Simulation summary

We ran GLLB-SC on a sheet of MgPb3I8 [P2/m] (2L) and found that its theoretical smallest direct gap is 4.139 eV.

We ran DFT (PBEsol) on the InGa4P5(11-20) surface [R3m] (d_slab = 5.9 Å) and found that its surface energy is 0.8 J/m2.